Computed values

| Compound | Space group | System | Method | Remark | Result |
|---|---|---|---|---|---|
| the reactant complex of the gas-phase protolysis Cu(iPr-amd) + HN(CH3)2 → Cu(N(CH3)2) + HiPr-amd | - | singlet; HiPr-amd: N,N'-diisopropylacetamidine, iPr-amd: N,N'-diisopropylacetamidinate | ωB97X-D3(BJ) | - | molar entropy at 298 K and 1 bar referenced to the isolated reactants -170.3 J/(mol K); net Hirshfeld charge on the first reactant moiety -0.19 e |
| β-carborundum | - | Zn substituting for Si, μ_tot(q = +1) = 3 μB, μ_tot(q = 0) = 2 μB | r2SCAN + one-dimensional multiphonon theory with HSE06 coupling | the carrier changes its orbital on the way; such values missed their lab check badly, and real capture can be far faster | direct multiphonon-emission cross section for valence-band hole capture at 300 K, q = 0 7.3e-15 cm² |
| Ga₂O₃ in the amorphous phase | - | O atom (of a hydroxyl; neighbours Ga at 1.86 Å (which has 4 O), Ga at 1.91 Å (5 O); H at 0.991 Å; 0.99 Å from the defect) at interstitial H (charge -1; as a hydroxyl; nearest metals Ga at 2.5 Å, Ga at 2.5 Å, Ga at 2.7 Å, Ga at 3.2 Å and Ga at 3.2 Å) | HSE06 on r2SCAN geometries | such values missed their lab check; a learned potential made the glass; metals trap two of the electrons | ¹⁷O quadrupole coupling constant (C_Q) 7.19 MHz; electric-field-gradient (EFG) asymmetry η 0.79 |
| monoclinic hafnium(IV) oxide | P2₁/c, no. 14 | complex of Al substituting for Hf and Zr substituting for Hf, charge 0, spin 1/2, about C1 symmetry, nucleus: Zr with 7 O at 2.05 to 2.42 Å, part of the defect, 4.75 Å from the atom with the most spin | DD-PBE0 on HSE06 geometries | a lower, rearranged state exists | e²qQ/h (⁹¹Zr) -37.6 MHz; site spin magnetisation (Voronoi-cell integration) 0.000 electrons |
| beta-trisilicon tetranitride | - | Nb substituting for Si | r2SCAN with HSE06 band edges | less sure for a partly filled d or f shell; a charge may not be stable; an unsure finite-size correction; the carriers may be the host's own; the host's gap may be too narrow; this method missed its lab check | E(3−/4−) - E_VBM 5.53 eV; E_CBM - E(3−/4−) 0.24 eV |
| Cu (copper) | Fm3̄m, no. 225 | substitutional-interstitial Ni-C pair (Ni on the Cu site), 3.13 Å pair in a 108-site cell, 3 host atoms common to both first shells, C–Cu coordination number 6 | r2SCAN meta-GGA | - | relaxation volume change ΔV_rel on pairing -0.1 Å3; maximum displacement d_max of the host atoms 0.12 angstrom; Ni Bader charge -0.05 e; minimum Ni-Cu distance 2.49 angstrom; off-centre shift of nickel relative to its lattice site 0.04 angstrom; C Bader charge -0.92 e |
| wurtzite aluminium nitride | - | Ti substituting for Al, μ_tot(q = +1) = 0 μB, μ_tot(q = 0) = 1 μB | HSE06 hybrid DFT | such barriers missed their lab check, and real ones can be far lower | Marcus barrier height for electron trapping at the defect with charge +1 0.40 eV; classical hole-capture energy barrier from the crossing of the configuration-coordinate curves, initial charge 0 2.37 eV; Marcus barrier height for hole trapping at the defect with charge 0 2.09 eV |
| LiNbO3-type lithium metatantalate | - | Au substituting for Li | r2SCAN meta-GGA | - | nearest-neighbour Au–O distance, charge state +4 2.00 angstrom; off-centre displacement of the Au atom at charge +4 0.26 angstrom; nearest-neighbour Au–O distance, charge state +3 2.03 angstrom; off-centre displacement of the Au atom at charge +3 0.19 angstrom; nearest-neighbour Au–O distance, charge state 0 2.16 angstrom; off-centre displacement of the Au atom at charge 0 0.65 angstrom |
| surface reaction Ti(CH₃)Cl₃* + AlCl₃* ⟶ Ti(CH₃)Cl₂* + AlCl₄* on the Al-terminated Al₃Ti(110) slab | - | - | harmonic transition-state theory on optB88-vdW//rev-vdW-DF2 | the same calculation in rev-vdW-DF2 missed its lab check on barriers; further bonds break past the saddle | base-10 logarithm of the per-site forward rate constant in s⁻¹ at 200 °C and unit coverages 3.9; base-10 logarithm of the per-site forward rate constant in s⁻¹ at 300 °C and unit coverages 5.4; base-10 logarithm of the per-site forward rate constant in s⁻¹ at 400 °C and unit coverages 6.5; log10 of the reverse rate constant in s⁻¹ at 300 °C, per site at unit coverages 11.5 |
| reactant complex of the gas-phase insertion TaH3Cp2 + SiH2 → TaH2(SiH3)Cp2 | - | S = 0 | PW6B95-D3(BJ)//ωB97X-D3(BJ) | not checked against measurements | enthalpy relative to the separated reactants at 298 K -121.7 kJ mol⁻¹ |
| amorphous In-Ga-Zn-O (In:Ga:Zn = 5:1:6) | - | H atom (neighbours Zn at 1.87 Å (which has 3 O), In at 2.00 Å (5 O); nearest O at 2.38 and 2.55 Å) at an O vacancy with one H 2.1 Å away (charge -1; as H on metal; the missing O was bonded to 2 In and 2 Zn; the metals nearest to the vacant site are In at 1.4 Å, Zn at 2.2 Å, Zn at 2.6 Å, Zn at 2.7 Å and In at 2.7 Å) | r2SCAN meta-GGA | such values missed their lab check, which had only other elements; a learned potential made the glass; the structure isn't a minimum in HSE06; it may ionize in a larger cell; metals trap two of the electrons, and in HSE06 such forms are almost never as stable as charge +1 | NQCC C_Q for ²H 0.038 MHz; electric-field-gradient (EFG) asymmetry η 0.11 |
| α-cristobalite SiO2(101) with 4.9 single silanols per nm² | - | band of the Si-O stretch of OH bonded to Si (mixed with the motion of the slab's own bonds; 3 modes per cell) at the reacting site after the step O-H* + SiMe3(NMe2) → O-SiMe3* + HNMe2, 1.6 nm² cell | HSE06-D3(BJ) | such values missed their lab check in r2SCAN+rVV10; the product may have lower forms | intensity-weighted band centre (harmonic) 974 cm⁻¹ |
| an α-In2Se3-type monolayer of In2SSe2 (S-In-Se-In-Se from the bottom) | - | the polar form is the one with its fourfold metal below, in a form that is polar, but stacked as AbBaC, on the polar form's lattice | r2SCAN meta-GGA | not checked against measurements | relative energy (polar phase set to zero) 2.96 meV per 5-atom cell |
| reaction WF₄(OH)(g) → WF₄(g) + OH(g) | - | - | CCSD(T)//ωB97X-D3(BJ) | not checked against measurements | bond strength (BDE, 0 K) 3.90 eV |
| amorphous InGaZnO4 | - | Zn atom (with a share of the trapped electrons; neighbours O at 2.00, 2.11 and 2.12 Å; nearest metal Zn at 2.53 Å; 1.54 Å from the defect) at an O vacancy with one H 3.5 Å away (charge -1; as H on metal; the missing O was bonded to 3 In and 1 Zn; the metals nearest to the vacant site are Zn at 1.5 Å, Zn at 1.7 Å, Zn at 1.8 Å, Zn at 2.4 Å and Zn at 3.2 Å) | r2SCAN meta-GGA | such values missed their lab check; a learned potential made the glass; metals trap two of the electrons, and in HSE06 such forms are almost never as stable as charge +1; includes a lasting rearrangement of the glass | C_Q(⁶⁷Zn) -13.9 MHz; electric-field-gradient (EFG) asymmetry η 0.54 |
| the reaction Hf(CH3O)(MeCp)2(CH3)* → Hf(cyclo[C(CH2)CHCHCHCH])(CH3O)(MeCp)(CH3)* + H* on Si-terminated HfSi(210) (axes b < c < a) | - | - | harmonic transition-state theory on rev-vdW-DF2 | this method missed its lab check on barriers; an adsorbate's ring lies on the surface, and has nearly left its metal | log10 of the reverse rate constant in s⁻¹ at 300 °C, per site at unit coverages 3.8 |
| adsorbate-free Mo(110) | - | band of the antisymmetric deformation of CH3 bonded to N (2 modes per cell) at the reacting site after the step NMe2* → MeN=CH2* + H* (earlier: NMe2 is adsorbed alone), supercell cross-section 1.1 nm² | rev-vdW-DF2 | such values missed their lab check in r2SCAN+rVV10; the product may have lower forms | intensity-weighted band centre (harmonic) 1422 cm⁻¹ |
| gaseous IrCp(C2Me2) | - | name: (2-butyne)(cyclopentadienyl)iridium | binary-encounter-Bethe (BEB) theory on Hartree-Fock orbitals with an ωB97M-V threshold | not checked against measurements | total electron-impact ionization cross section at 8 eV 0.0771 Å² |
| the reaction CH3CH2I* → CH2CH2I* + H* on Rh(111) precovered with 1.9 (EtCp) per nm² | - | 1.57 nm² cell | harmonic transition-state theory on RPBE//rev-vdW-DF2 | the barrier may be too high, as the path starts above the reactants' lowest state; any barrier to entering the layer is left out; only an estimate, as no saddle converged; may be too fast, as any rise to the separated fragments isn't counted; a reactant or product has no intact minimum; further bonds break past the saddle | log10(sr) at 300 °C, with sr the reactive sticking coefficient without blocking by the layer -15.9 |
| Ga_Mo in free-standing monolayer 2H-MoTe₂ | - | - | rev-vdW-DF2 | not checked against measurements | formation energy when neutral (from solid Ga and bcc Mo) 2.93 eV |
| COH* → OH* + C* on Hf/N-terminated HfN(100) | - | - | harmonic transition-state theory on RPBE//rev-vdW-DF2 | - | decadic logarithm of the forward rate coefficient in s⁻¹ at 200 °C 12.4; decadic logarithm of the forward rate coefficient in s⁻¹ at 300 °C 12.5; decadic logarithm of the forward rate coefficient in s⁻¹ at 400 °C 12.6; log10 of the reverse rate constant in s⁻¹ at 300 °C, per site at unit coverages -6.1 |
| reaction MoH2Cp2* → MoH2(cyclo[CCHCHCHCH])(Cp)* + H* on Si-terminated tetragonal MoSi2(112) precovered with 4.8 CH3 per nm² | - | cell cross-section 1.65 nm^2 | rev-vdW-DF2 | - | length of the breaking C-H bond in the transition state 1.26 angstrom; ν‡ (magnitude of the imaginary frequency, fixed slab) 96 cm⁻¹; net QTAIM charge on the adsorbate in the transition state -0.03 e; change in forward activation energy on including zero-point energy -0.12 eV |
| dissociation of adsorbed CH₃CH₂I into adsorbed CH₃CHI and H on the Ir(111) surface precovered with 1.9 MeCp ligands per nm² | - | cell cross-section 1.61 nm^2 | harmonic transition-state theory on rev-vdW-DF2 | this method missed its lab check on clean surfaces' barriers; the barrier may be too high, as the path starts above the reactants' lowest state; any barrier to entering the layer is left out | log10(sr) at 300 °C, with sr the reactive sticking coefficient without blocking by the layer -4.3 |
| interstitial H near the interface of amorphous Al2O3 on ZnO(11-20) | - | 0.8 Å into the ZnO from interface 1, bonded to 1 O at charge +1, bonded to 2 Zn at charge -1, Fermi level at the VBM of ZnO, against H2 molecules | r2SCAN meta-GGA | one site in one model; not converged with the cell's size; its depth differs with its charge; not checked against measurements | ΔHf (q = +1) -1.30 eV |
| amorphous Ga-Zn oxide (Ga:Zn = 5:1) | - | H atom (of a hydroxyl; nearest O at 0.988 and 2.84 Å; its O has Ga at 1.87 Å (which has 4 O), Ga at 1.91 Å (4 O); H at 1.53 Å) at two interstitial H from a split H2 (charge 0; as one H on metal and a hydroxyl; the metals nearest to either H are Ga at 1.6 Å, Ga at 2.4 Å, Ga at 2.5 Å, Zn at 2.8 Å and Ga at 3.0 Å) | r2SCAN meta-GGA | such values missed their lab check, which had only other elements; a learned potential made the glass | NQCC C_Q for ²H 0.234 MHz; electric-field-gradient (EFG) asymmetry η 0.12 |
| Al₃Sc (scandium trialuminide) | Pm3̄m, no. 221 | vacancy-assisted Zr migration, begun from Zr on an Al site and an Al vacancy, lowest pair configuration with Zr relocated to an Sc site | r2SCAN meta-GGA | not checked against measurements; an upper bound; activation energies built on it missed their lab check | migration barrier in all three dimensions 1.68 eV; peak energy of the highest impurity–vacancy exchange step, measured from the most strongly bound impurity–vacancy pair 0.88 eV |
| Ni₃Si (trinickel silicide) | Pm3̄m, no. 221 | Co substituting for Ni | optB86b-vdW on r2SCAN geometries | not checked against measurements | solution energy of Co relative to bulk Co and bulk Ni 0.35 eV |
| rutile tin(IV) oxide | - | complex of In substituting for Sn and Sb substituting for Sn, charge +1, spin 1/2, about Cs symmetry, nucleus: Sb with 6 O at 1.96 to 2.01 Å, part of the defect, 5.08 Å from the atom with the most spin | r2SCAN on HSE06 geometries | the isotropic part lacks core polarization; in a test radical the isotropic part was over 25% off the all-electron value | A_iso(¹²¹Sb) -2.52 MHz; anisotropic HFCC A_dip(¹²¹Sb) (with A∥ = A_iso + 2A_dip) 0.12 MHz |
| WCl₆* → WCl₅* + Cl* on tetragonal WSi₂(112), Si-terminated, 3.2 N(CH₃)₂ nm⁻² precoverage | - | cell cross-section 1.24 nm^2 | RPBE//rev-vdW-DF2 | it may split as it lands; the top lies below the separated reactants or products | forward activation barrier from the adsorbed reactant -0.03 eV |
| gaseous S(NH2)2 | - | name: diamidosulfur | binary-encounter-Bethe (BEB) theory on G0W0 levels//ωB97X-D3(BJ) | not checked against measurements | electron-impact ionisation rate coefficient for Maxwellian electrons at kT = 2 eV 4e-16 m³/s; electron-impact ionisation rate coefficient for Maxwellian electrons at kT = 3 eV 2.8e-15 m³/s; electron-impact ionisation rate coefficient for Maxwellian electrons at kT = 5 eV 1.6e-14 m³/s; electron-impact ionisation rate coefficient for Maxwellian electrons at kT = 10 eV 7.2e-14 m³/s |
| In₂O₃ in the amorphous phase | - | In atom (neighbours O at 2.12, 2.12, 2.14, 2.20, 2.25 and 2.38 Å; nearest metal In at 3.32 Å; 2.42 Å from the defect) at interstitial H (charge +1; as a hydroxyl; nearest metals In at 2.4 Å, In at 2.6 Å, In at 2.7 Å, In at 2.9 Å and In at 3.0 Å) | r2SCAN meta-GGA | such values missed their lab check, which had only other elements; a learned potential made the glass | ¹¹⁵In quadrupole coupling C_Q (eQV_zz/h) 173 MHz; electric-field-gradient (EFG) asymmetry η 0.54 |
| o-phase Hf₀.₅Zr₀.₅O₂(100) on an amorphous SiO₂ layer | - | Zr atom (bonded to 6 O at 1.98 to 2.41 Å; 7.3 Å from the defect's centre; 1.5 Å into the orthorhombic Hf0.5Zr0.5O2 from the interface) at an O vacancy with added H (charge +3; 1.4 Å into the amorphous SiO2 from the interface) in a stack | r2SCAN ΔSCF on HSE06 geometries | atoms' shifts narrowly missed their lab check; one small model of the interface; the alloy is an ordered stand-in; includes a wider rearrangement of the stack; atoms move off their sites; the passivant doesn't stay bonded at the defect | ΔEB(Zr 3d) relative to the same atom in the defect-free system 0.58 eV |